compound, symmetry, case, theory, remark, result
RbLiZnTe₂, "I-4m2, No. 119", -, DFT-HSE06, -, volume 30.2 Å³ per atom
YWO₄, "Cmmm, No. 65", -, DFT-PBEsol, -, volume 12.8 Å³ per atom
YZnNiGe₂, "I-4m2, No. 119", "(100) surface, 8.0 Å thick film", r2SCAN+rVV10, -, surface energy 1.60 J/m²
Na₂PbGeSe₄, "Cm, No. 8", "point defect Va_Na (q = 0), 32-site supercell, all Δμ = 0 relative to the elemental phases", DFT (LDA), doubtful, defect formation energy 2.69 eV
MgZn4Se5, I-4, "(100) surface, 13.5 Å film", BEEF-vdW, -, calculated band gap 1.19 eV
Ta3Te4, P63/m, "(0001) surface, 3.6 Å film", DFT-PBEsol, -, work function 4.10 eV
RuPd₇, "Fm-3m, No. 225", "point defect Oᵢ (q = 0), calculated in a cell of 32 atoms", DFT-HSE06, -, density of states within about 0.4 eV of the Fermi level 1.033 states/eV per atom
Rb₂ZrBr₆, "I4/m, No. 87", "point defect Ba_Rb, 1-in-8 replacement", r2SCAN+D3(BJ), -, calculated widest gap near the Fermi level 3.112 eV; calculated gap between filled and empty levels 0.000 eV
ScPdNi4, F-43m, "neutral Ni-on-Pd antisite, 24-atom cell", TM, -, density of states within about 0.4 eV of the Fermi level 1.340 states/eV per atom
ZrCuGe, "Pnma, No. 62", "point defect Sc_Zr, 1-in-8 replacement", DFT (LDA), -, density of states within about 0.4 eV of the Fermi level 0.453 states/eV per atom
Sc2Hf2BiAs, Imma, -, DFT-PBEsol, -, density of states within about 0.4 eV of the Fermi level 0.795 states/eV per atom; energy of mixing from ScHfBi and ScHfAs in the P4/nmm structure 45.73 meV/atom
Ta₅Si₃N, "P6₃/mcm, No. 193", "point defect Va_Si (q = 0), 36-site supercell, all Δμ = 0 relative to the elemental phases", GAM, doubtful: it includes the strain energy of another functional's geometry, defect formation energy 4.77 eV
Al2PAs, Pca21, -, DFT-PBEsol, without LO-TO splitting, top optical phonon 412 cm⁻¹
BaFeSi₃, -, "slab model of the (100) surface, thickness ≈ 8 Å, indices referred to the ordered cell", DFT-PBEsol, -, work function 3.29 eV
CaSn₂Te₃, "P-3m1, No. 164", "(11-20) surface, 6.7 Å thick film", MACE-MPA-0 (machine-learned potential), -, surface energy 0.44 J/m²
Mg₄Bi₂N, "I4/mmm, No. 139", -, PET-OMat-S (machine-learned potential), -, bulk modulus 58 GPa
TmPtP, P-6m2, "(11-20) surface, 4.1 Å film", DFT-PBEsol, -, surface energy 1.46 J/m²
Ti4CoCu3, I4mm, -, HSE12s, -, density of states within about 0.4 eV of the Fermi level 0.550 states/eV per atom
ordered Si₀.₂₅Ge₀.₇₅O₂, "P2₁2₁2, No. 18", -, PET-OMat-S (machine-learned potential), -, energy of mixing from SiO2 and GeO2 in the P212121 structure 10.12 meV/atom
ordered Tl₈Al₀.₅Ga₀.₅, "C2/m, No. 12", -, DFT-HSE06, -, energy of formation 0.07 eV per atom
TiCuAl2, P1, "neutral Cu vacancy, 36-atom cell, from the pure elements", PET-OMAD-S (machine-learned potential), -, defect formation energy 1.18 eV
InAl₄P₄Sb, "R3m, No. 160", "point defect P_In (q = 0), calculated in a cell of 40 atoms", DFT-r2SCAN, -, mean outward shift of the defect site's first shell of neighbours -0.087 Å; largest shift of a host atom 0.138 Å
SrLaZn₂Si₂, "P-3m1, No. 164", "(11-20) surface, 10.5 Å thick film", WC, -, density of states within about 0.2 eV of the Fermi level 0.516 states/eV per atom
Ti2Ni3Cu3, R32, -, DFT-r2SCAN, -, lattice constant a 6.775 Å; lattice constant c 7.358 Å